[rev-vdW-DF2] low-cristobalite SiO2(101) (single-silanol coverage: 4.9 nm⁻²), band of the bend of OH bonded to B (mixed with the Si-O stretch of O bonded to B and Si; B-O stretch of O bonded to B and Si; the higher in wavenumber of 2 such; one mode per cell) at the reacting site before the step B-O-H* + HfCl4 → B-O-HfCl3* + HCl (earlier: BCl3 binds at O-H and loses Cl as HCl, then H2O replaces the grafted group's Cl with OH, releasing HCl (twice)), 1.6 nm² cell (remark: such values missed their lab check in r2SCAN+rVV10): harmonic frequency = 1071 cm⁻¹